Computed values

Within PBE+D3(BJ), the (100) surface of GeSiO4 (Pmn21) (8.4 Å film) is found to have a CBM depth below vacuum of 5.66 eV.

Within DFT (r2SCAN), the (111) Fe surface (Fm3̄m, cubic) (3.9-Å-thick slab) (remark: doubtful) is found to have a density of states within about 0.2 eV of the Fermi energy of 1.895 states/eV per atom.

Within PBE0, Ga₆AsP₃N₂ (P1, triclinic) is found to have a calculated E_gap of 3.03 eV.

the (001) ε-FeSi-type NiSi surface (6.8-Å-thick slab) was studied in DFT (PBE), where its mean nearest-neighbour (NN) spacing equals 2.323 Å, its z_max − z_min of the slab's atomic positions equals 5.356 Å and its minimum distance between any two atoms equals 2.292 Å.

the (110) RuIrGeSi surface (P4mm, tetragonal) (4.1-Å-thick slab) was studied in DFT (r2SCAN), where its work function equals 5.00 eV.

the (100) NaAgO₂ surface (C2/m, monoclinic) (11.2-Å-thick slab) was studied in DFT (PBEsol), where its mean nearest-neighbour (NN) spacing equals 2.093 Å, its z_max − z_min of the slab's atomic positions equals 8.982 Å and its minimum distance between any two atoms equals 1.996 Å.

The (11-20) surface of KSn2AsBr2 (P-6m2) (6.3 Å film) was studied in DFT (r2SCAN), where its ionization potential (IP) equals 4.47 eV.

Within PBE+D3(BJ), a sheet of SnGeS4 (P2/m) (1 layer) (remark: doubtful) is found to have a conduction-band effective mass of 0.42 m_0.

Neutral interstitial C in HfNb₃C₄ (R3̄m, rhombohedral) (vs. pure elements, 32 atoms/cell) was studied in DFT (r2SCAN) (remark: doubtful: it includes the strain energy of another functional's geometry), where its defect formation energy equals 5.10 eV.

V₂TaNbO₈ (Imm2, orthorhombic) was studied in LAK (remark: doubtful: it includes the strain energy of another functional's geometry), where its alloy formation enthalpy from the I41md parent compounds VNbO₄ and VTaO₄ equals 0.668 meV per atom.

Within DFT (r2SCAN), Ca₂SeSO₆ (Pmn2₁, orthorhombic) (remark: doubtful: it includes the strain energy of another functional's geometry) is found to have a formation enthalpy of -2.17 eV per atom.

the (010) orthorhombic V₂O₅ surface (Pmmn, orthorhombic) (5.8-Å-thick slab) was studied in DFT (PBEsol), where its surface energy equals 0.71 J/m².

Substitutional Te on the I site in InVP₂I₂ (P6̄m2, hexagonal) (site fraction 1/8) was studied in DFT-LDA, where its density of states within about 0.4 eV of the Fermi energy equals 0.572 states/eV per atom.

Neutral interstitial Cl in rock salt CsCl (supercell size: 32 atoms, chemical potential limit: Cs-rich) was studied in PET-OMat-S (machine-learned potential), where its defect formation energy equals 3.90 eV.

Co₄HfZrSi₄ (P4/mmm, tetragonal) was studied in PW91 (remark: doubtful: it includes the strain energy of another functional's geometry), where its formation enthalpy equals -0.76 eV per atom.

Within r²SCAN+D3(BJ), a 2D slab of ordered InSe₀.₅S₀.₅ (R3m, rhombohedral) (number of layers: 1) (remark: doubtful) is found to have an ionization potential (IP) of 6.56 eV.